Q: What does optB88-vdW//rev-vdW-DF2 give for the reaction Mo(CH2CHCH2)Cp(CO)2* → Mo(CH2CCH2)Cp(CO)2* + H* on Mo(321) precovered with 10.8 NH per nm² (A = 1.67 nm²) (remark: the same calculation in rev-vdW-DF2 missed its lab check on clean surfaces' barriers; the clean surface was searched harder than the layer; it binds differently on the clean surface)?
A: The transition-state energy relative to that on the clean surface, both referenced to the gas phase is 4.96 eV.

Q: What does rev-vdW-DF2 give for Re_6/m-HfO2(-111) (clean surface) (most stable structure located, not reacted with the substrate) (remark: the same calculation in r2SCAN+rVV10 missed its lab check)?
A: The E_f/atom, referenced to the bulk metal is 2.65 eV and the energy released per atom on forming the adsorbed cluster from free gas-phase atoms (positive if exothermic) is 5.43 eV.

Task: estimate the RPBE//rev-vdW-DF2 result for SiHCl3 adsorbed on the PF3-precovered (2.6 nm⁻²), Ni/Si-terminated NiSi(111) surface (A = 1.16 nm²) (remark: the same calculation in rev-vdW-DF2 missed its lab check on clean surfaces).
Answer: adsorption energy ΔE_ads (exothermic negative) 0.27 eV and ΔE_ads relative to the clean surface (positive = weaker adsorption) 0.06 eV

Task: estimate the r2SCAN with half a core hole result for an O atom (of a hydroxyl; neighbours Ga at 1.89 Å (which has 4 O), Ga at 1.92 Å (4 O); H at 0.982 Å; 0.98 Å from the defect) at interstitial H (charge +1; as a hydroxyl; nearest metals Ga at 2.4 Å, Ga at 2.5 Å, Ga at 2.6 Å, Zn at 2.9 Å and Zn at 3.1 Å) in amorphous gallium zinc oxide with an atomic Ga:Zn ratio of 1:1 (convolved with a 1 eV broadening function, energies calibrated on the observed peak of ZnO) (remark: such values missed their lab check; a learned potential made the glass; includes a lasting rearrangement of the glass).
Answer: O K-edge absorption threshold (taken at a cross-section of 0.25 Mb) 534.73 eV, normalized first moment of the O K-edge XAS spectrum over 528–548 eV 540.64 eV and energy position E_max of the only O K-edge XAS maximum 539.1 eV

Task: estimate the transition-state theory on RPBE//r2SCAN+rVV10 result for the reaction SiH3* + H* → SiH2* + H2(g) (elimination from an adsorbed fragment; the group's H leaves with the other site's H) at neighbouring atoms of two dimers in one row (Ge-SiH3 and Ge-H) on Ge(001)-(2×1):H surface, apart from the reacting sites (surface supercell of 2.56 nm²) (remark: not checked against measurements).
Answer: log10 of the rate constant in s⁻¹ at 300 °C -4.1, log10 of the rate constant in s⁻¹ at 400 °C -1.3 and log10 of the rate constant in s⁻¹ at 500 °C 0.9

Q: What does r2SCAN ΔSCF on r2SCAN+rVV10 geometries give for a surface Al atom (bonded to 3 N and F; 1.8 Å below the adsorbate-free surface's top heavy atom; one of 2 alike) beside intact adsorbed SiH4 on AlN(0001), with three F for every four top Al atoms (coverage 1.00 per nm²) (remark: its lab check passed, but had no case like this; the slab has an unscreened polarization field; the slab's own field lowers the top's lines by roughly 0.55 eV against the substrate's; a bond of the surface opens)?
A: The ΔE_B(Al 2p3/2) relative to the substrate line is 0.86 eV and the initial-state contribution to the Al 2p3/2 core-level shift relative to the substrate peak is 0.56 eV.

Task: estimate the HISS result for near-interface Si_Hf in an a-HfO2/a-InGaZn4O7 stack (5.4 Å into the amorphous HfO2 from interface 1, at a site bonded to 7 O, Fermi level at the VBM of amorphous InGaZn4O7, against Si and hcp Hf) (remark: one site in one model; not converged with the cell's size; a hybrid's energy for a metal is a doubtful reference; not checked against measurements).
Answer: formation energy (q = 0) 2.94 eV

Task: estimate the ωB97M-V/SMD//B3LYP-D4 result for Y-O bond breaking by acid hydrolysis (H3O⁺, aqueous) in the Y(OH)2(H2O)-OY(OH)2(H2O) cluster model of Y2O3 (3 more waters included explicitly, 1 mol dm⁻³ etchant, proceeds by hydrolysis) (remark: this method missed its lab check; the metal has fewer neighbors than in many solids, so may react far more easily than its film; the metal may hold too few waters; ωB97M-V's barriers on metals are below measured ones; forms with a further bridge, which can be much lower, were left out).
Answer: gas-phase electronic energy component of the Gibbs free energy of activation at 25 °C 72.3 kJ mol⁻¹, continuum solvation correction ΔΔG_solv to the free-energy barrier at 25 °C -34.6 kJ mol⁻¹, zero-point correction to the Gibbs free energy barrier at 25 °C 0.6 kJ mol⁻¹, thermal enthalpy term in the activation free energy at 25 °C -6.0 kJ mol⁻¹ and -TΔS term in the Gibbs free energy barrier at 25 °C 12.0 kJ mol⁻¹